First-principles data

TiTcSn4 in I4/mcm; r2SCAN; E_form: -0.2 eV atom⁻¹
Ba₃Ag₂Au₃ in P-62m; linear response in r2SCAN; λep (r2SCAN): 0.21
Ag₂HgSiS₄ in Pmn2₁; r2SCAN+rVV10; V/N: 22 Å³/atom
Ba₂YPaO₆ in Fm-3m; r2SCAN; E_form: -3.6 eV atom⁻¹
Mg₄CdSe₅ in I-4; r2SCAN+rVV10; V/N: 26 Å³/atom
stannite-type Cu₂CdSiTe₄; r2SCAN; lattice thermal conductivity κa at 300 K from r2SCAN BTE calculations: 5.29 W m⁻¹ K⁻¹; lattice thermal cond. κ_latt ∥ b (T = 300 K, r2SCAN, Boltzmann eq.): 5.29 W m⁻¹ K⁻¹; lattice thermal conductivity along the c axis at 300 K (BTE, r2SCAN): 4.12 W m⁻¹ K⁻¹; mean free path above which phonons carry half of the heat at 300 K (Boltzmann transport, r²SCAN): 117.3 nm; lattice contribution to the thermal conductivity at 300 K (directional average, single isotope per element, r2SCAN + BTE): 4.98 W m⁻¹ K⁻¹; proportion of the scattering of heat-conducting phonons due to four-phonon processes at 300 K with the r²SCAN meta-GGA: 16.9 %
zinc-blende GaAs in F-43m; HSEsol; calculated minimum direct band gap: 1.42 eV; calculated fundamental gap including spin–orbit effects: 1.30 eV; ρ: 5.39 g cm⁻³; E_hull (compound itself excluded from the hull): -450 meV atom⁻¹ [experiment: band gap 1.42 eV (300 K), band gap 1.43 eV (zincblende), density 5.32 g/cm³ (cubic, 298 K)]
Ta₂MnB₂ in P4/mbm; r2SCAN; bulk modulus B: 257 GPa
InAl₂P₃ in Cmc2₁, temperature: 300; r2SCAN; lattice thermal conductivity along the c axis at 300 K (BTE, r2SCAN): 27.95 W m⁻¹ K⁻¹
Fe₆RhSi in P4/mmm; r2SCAN; E_form: -0.1 eV atom⁻¹
Ba₃Pd₆Pb₅ in Immm; r2SCAN; bulk modulus B: 57 GPa
Y₂ReAl₃ in P6₃/mmc; r2SCAN; V/N: 20 Å³/atom
CuZn₂AlTe₄ in I-42m; r2SCAN; shear modulus G: 26 GPa; tensile modulus: 67 GPa
AgZn₂BO₄ in Pmn2₁; r2SCAN; net magnetic moment μ: 0.0 μ_B/atom
SrCaLaBiO₆ in Pc; r2SCAN+rVV10; shear modulus G: 58 GPa; tensile modulus: 150 GPa
cubic Lu₂Ge₂O₇; r2SCAN+U; E_form: -2.9 eV atom⁻¹
Sm₃Hg₈ in R-3m; r2SCAN+rVV10; bulk modulus B: 75 GPa
Pd4Cu5Al in P-1, (201) surface; r2SCAN; electron work function: 4.8 eV
RbPd₅Sb₃ in Cmcm; phonons alone in r2SCAN, at 300 K; r2SCAN electron mean free path at 300 K: 5.8 nm
(20-1)-oriented Ti₆BN₃ surface in P2₁/m; r2SCAN; surface energy γ: 2.0 J/m2
Mn₃Fe₄V₆O₂₄ in P-1; HSE06, on the structure from r2SCAN+U+rVV10, of the electrons alone, at long wavelengths; refractive index: 2.142; optical birefringence: 0.056
(11-23)-oriented LuBiO₃ surface in R3c; r2SCAN+rVV10; surface energy γ: 1.2 J/m2
Ba₄Pt₃O₉ in P1; r2SCAN; E_form: -1.9 eV atom⁻¹
In₂BP₃O₁₂ in P6₃/m; r2SCANh; static relative permittivity: 6
Y2Al3 in Fdd2; r2SCAN; bulk modulus B: 74 GPa
NiGa₂O₄ in Imma; r2SCAN+U; largest local moment: 1.69 Bohr magnetons; saturation magnetization: 0.00 T; E(lowest non-FM order) − E(FM): -6 meV per magnetic atom
zircon-type PrVO₄; r2SCAN+rVV10; ρ: 4.82 g cm⁻³; E_hull (compound itself excluded from the hull): -233 meV atom⁻¹ [experiment: density 4820 kg/m³]
(010)-oriented In₃GaN₄ surface in Cm; r2SCAN; ionization potential (IP): 5.5 eV
MnTa₃Se₈ in P-3m1, gap: HSE06, wavelength: 365, period: 100, width: 30, height: 150; r2SCAN+rVV10, with independent particles; thin-film refractive index (n) at λ = 365 nm: 2.41; film k at 365 nm: 0.91
ZrSiS in P4/nmm; r2SCAN, for the best-conducting or the mean polarisation (remark: above a zero of ε1 at 1.09 eV that is too damped to count); lowest plasmon energy for the most conductive or the average polarisation: 19.67 eV
pyrite-type CuS₂; r2SCAN; absorption length at 30.4 nm (TDDFT): 48.4 nm; absorption length at 58.4 nm (TDDFT): 11.4 nm; reflectivity at 30.4 nm (TDDFT): 0.38 %; reflectivity at 58.4 nm (TDDFT): 20.0 %
(010)-oriented CaAuSn surface in Imm2; r2SCAN; electron work function: 2.5 eV